| compound | case | theory | remark | standard free energy change ΔG° at 25 °C [kJ mol⁻¹] |
|---|---|---|---|---|
| aqueous conversion of [Bi(NH3)6(H2O)]³⁺ (capped octahedral, singlet) to [Bi(NH3)6]³⁺ (octahedral, singlet) | equation balanced using liquid H2O | ωB97M-V/SMD//B3LYP-D4 with no outer waters | not checked against measurements | -1.2 |
| aqueous conversion of [Sb(C6H4O2)(OH)(H2O)] (seesaw, singlet, ligand bound by 2 phenolic O) to [Sb(C6H4O2)(OH)] (trigonal pyramidal, singlet, ligand bound by 2 phenolic O) | balanced by liquid water; ligand, in any protonation state: catecholate | LC-ωPBE-D3(BJ)/SMD//B3LYP-D4 with no outer waters | not checked against measurements | -6.7 |
| aqueous conversion of [Ge(H2PO4)(OH)3(H2O)] (trigonal bipyramidal, singlet, ligand bound by 1 phosphoryl O, protonated at phosphoryl O ×2) to [Ge(H2PO4)(OH)3(H2O)2] (octahedral, singlet, ligand bound by 1 phosphoryl O, protonated at phosphoryl O ×2) | balanced by liquid water; ligand, in any protonation state: phosphate | LC-ωPBE-D3(BJ)/SMD//B3LYP-D4 with no outer waters | not checked against measurements | 32.5 |
| the aqueous conversion of [Cu(C6H12NO4)(H2O)] (roughly tetrahedral, singlet, ligand bound by 1 alcohol OH, 1 amine N and 1 carboxyl O, protonated at alcohol O and coordinated alcohol O) to [Cu(C6H12NO4)(H2O)2] (tetrahedral, singlet, ligand bound by 1 amine N and 1 carboxyl O, protonated at alcohol O ×2) | balanced by liquid water; ligand, in any protonation state: bicinate | PBE0-D3(BJ)/SMD//B3LYP-D4 with no outer waters | not checked against measurements | 25.1 |
| the aqueous conversion of [In(HS)(H2O)5]²⁺ (octahedral, singlet) to [In(HS)(H2O)6]²⁺ (pentagonal bipyramidal, singlet) | balanced by liquid water; ligand, in any protonation state: sulfide | ωB97M-V/SMD//B3LYP-D4 with 12 explicit outer waters and a learned potential's vibrations | not checked against measurements; unsure by about 10 kJ/mol | 23.0 |
| aqueous conversion of [Ni(H2P2O7)(H2O)5] (octahedral, triplet, ligand bound by 1 phosphoryl O, protonated at phosphoryl O ×2) to [Ni(H2P2O7)(H2O)4] (octahedral, triplet, ligand bound by 2 phosphoryl O, protonated at phosphoryl O ×2) | balanced by liquid water; ligand, in any protonation state: pyrophosphate | LC-ωPBE-D3(BJ)/SMD//B3LYP-D4 with no outer waters | not checked against measurements | -10.6 |
| the aqueous conversion of [Ce(NH3)(OH)(H2O)7]³⁺ (capped square antiprismatic, singlet) to [Ce(NH3)(OH)(H2O)5]³⁺ (capped trigonal prismatic, singlet) | balanced by liquid water | r²SCAN-D4/SMD//B3LYP-D4 with no outer waters | not checked against measurements | 5.7 |
| the aqueous conversion of [ZrF3(H2O)5]⁺ (distorted square antiprismatic, singlet) to [ZrF3(H2O)4]⁺ (capped trigonal prismatic, singlet) | balanced by liquid water | LC-ωPBE-D3(BJ)/SMD//B3LYP-D4 with no outer waters | not checked against measurements | -14.9 |
| aqueous conversion of [Bi(C2H6O7P2)(H2O)6]⁺ (dodecahedral, singlet, ligand bound by 2 phosphoryl O, protonated at alcohol O and phosphoryl O ×2) to [Bi(C2H6O7P2)(H2O)4]⁺ (octahedral, singlet, ligand bound by 2 phosphoryl O, protonated at alcohol O and phosphoryl O ×2) | balanced by liquid water; ligand, in any protonation state: 1-hydroxyethane-1,1-diphosphonate | ωB97M-V/SMD//B3LYP-D4 with no outer waters | not checked against measurements | -1.6 |
| change from octahedral [AlF₂(OH)(H₂O)₃] (S = 0) to trigonal bipyramidal [AlF₂(OH)(H₂O)₂] (S = 0) in aqueous medium | equation balanced using liquid H2O | PBE0-D3(BJ)/SMD//B3LYP-D4 with no outer waters | not checked against measurements | -14.4 |
| the aqueous conversion of [Cu(C2O4)(OH)(H2O)2]⁻ (square pyramidal, doublet, ligand bound by 2 carboxyl O) to [Cu(C2O4)(OH)(H2O)]⁻ (square planar, doublet, ligand bound by 2 carboxyl O) | balanced by liquid water; ligand, in any protonation state: oxalate | PBE0-D3(BJ)/SMD//B3LYP-D4 with no outer waters | not checked against measurements | -9.0 |
| aqueous conversion of [ZrF(H2O)7]³⁺ (dodecahedral, singlet) to [ZrF(H2O)8]³⁺ (tricapped trigonal prismatic, singlet) | equation balanced using liquid H2O | LC-ωPBE-D3(BJ)/SMD//B3LYP-D4 with no outer waters | not checked against measurements | 26.1 |
| the aqueous conversion of [La(SO4)(H2O)7]⁺ (capped square antiprismatic, singlet, ligand bound by 2 sulfuryl O) to [La(SO4)(H2O)8]⁺ (capped square antiprismatic, singlet, ligand bound by 1 sulfuryl O) | balanced by liquid water; ligand, in any protonation state: sulfate | ωB97M-V/SMD//B3LYP-D4 with 12 explicit outer waters and a learned potential's vibrations | not checked against measurements; unsure by about 10 kJ/mol | 10.0 |
| aqueous conversion of [Ce(NH3)(H2O)8]³⁺ (tricapped trigonal prismatic, doublet) to [Ce(NH3)(H2O)7]³⁺ (square antiprismatic, doublet) | equation balanced using liquid H2O | ωB97M-V/SMD//B3LYP-D4 with no outer waters | not checked against measurements | -3.3 |
| aqueous conversion of [Hf(C3H6NO2)(OH)3(H2O)] (distorted octahedral, singlet, ligand bound by 1 amine N and 1 carboxyl O) to [Hf(C3H7NO2)(OH)4(H2O)] (octahedral, singlet, ligand bound by 1 carboxyl O, protonated at amine N) | balanced by liquid water; ligand, in any protonation state: L-alaninate | r²SCAN-D4/SMD//B3LYP-D4 with no outer waters | not checked against measurements | 9.1 |
| the aqueous conversion of [Bi(C2H5NO2)(OH)(H2O)3]²⁺ (distorted pentagonal pyramidal, singlet, ligand bound by 2 carboxyl O, protonated at amine N) to [Bi(C2H5NO2)(OH)(H2O)3]²⁺ (square pyramidal, singlet, ligand bound by 1 carboxyl O, protonated at amine N) | ligand, in any protonation state: glycinate | PBE0-D3(BJ)/SMD//B3LYP-D4 with no outer waters | not checked against measurements | 2.9 |
| the aqueous conversion of [Cu(C6H4N3)(H2O)] (linear, singlet, ligand bound by 1 ring N) to [Cu(C6H5N3)(OH)] (linear, singlet, ligand bound by 1 ring N, protonated at ring N) | balanced by liquid water; ligand, in any protonation state: benzotriazole | LC-ωPBE-D3(BJ)/SMD//B3LYP-D4 with no outer waters | not checked against measurements | 4.8 |
| aqueous conversion of [Ru(C2O4)(H2O)4] (octahedral, singlet, ligand bound by 2 carboxyl O) to [Ru(C2O4)(H2O)5] (octahedral, singlet, ligand bound by 1 carboxyl O) | balanced by liquid water; ligand, in any protonation state: oxalate | r²SCAN-D4/SMD//B3LYP-D4 with no outer waters | not checked against measurements | 33.2 |
| aqueous conversion of [InCl(H2O)5]²⁺ (octahedral, singlet) to [InCl(H2O)6]²⁺ (pentagonal bipyramidal, singlet) | equation balanced using liquid H2O | r²SCAN-D4/SMD//B3LYP-D4 with no outer waters | not checked against measurements | 14.6 |
| aqueous conversion of [Sn(C2H3N3)(OH)(H2O)2]⁺ (distorted seesaw, singlet, ligand bound by 1 ring N, protonated at ring N) to [Sn(C2H3N3)(OH)(H2O)3]⁺ (square pyramidal, singlet, ligand bound by 1 ring N, protonated at ring N) | balanced by liquid water; ligand, in any protonation state: 1,2,4-triazole | ωB97M-V/SMD//B3LYP-D4 with no outer waters | not checked against measurements | 11.9 |
| aqueous conversion of [Ag(H2O)5]⁺ (trigonal bipyramidal, singlet) to [Ag(H2O)2]⁺ (linear, singlet) | equation balanced using liquid H2O | LC-ωPBE-D3(BJ)/SMD//B3LYP-D4 with no outer waters | not checked against measurements; a structure keeps a stray imaginary mode | -12.3 |
| aqueous conversion of [Ta(C6H6O7)(OH)3(H2O)] (distorted octahedral, singlet, ligand bound by 1 alcohol O and 1 carboxyl O, protonated at carboxyl O ×2) to [Ta(C6H6O7)(OH)3] (octahedral, singlet, ligand bound by 1 alcohol O and 2 carboxyl O, protonated at carboxyl O ×2) | balanced by liquid water; ligand, in any protonation state: citrate | r²SCAN-D4/SMD//B3LYP-D4 with no outer waters | not checked against measurements | 0.4 |
| aqueous conversion of [NbO(C2O4)(OH)2(H2O)]⁻ (distorted octahedral, singlet, ligand bound by 2 carboxyl O) to [NbO(C2O4)(OH)2]⁻ (square pyramidal, singlet, ligand bound by 2 carboxyl O) | balanced by liquid water; ligand, in any protonation state: oxalate | r²SCAN-D4/SMD//B3LYP-D4 with no outer waters | not checked against measurements | 8.2 |
| aqueous conversion of [Cu(C2HO4)(H2O)2] (roughly seesaw, singlet, ligand bound by 2 carboxyl O, protonated at carboxyl O) to [Cu(C2HO4)(H2O)] (T-shaped, singlet, ligand bound by 2 carboxyl O, protonated at carboxyl O) | balanced by liquid water; ligand, in any protonation state: oxalate | r²SCAN-D4/SMD//B3LYP-D4 with no outer waters | not checked against measurements | -0.4 |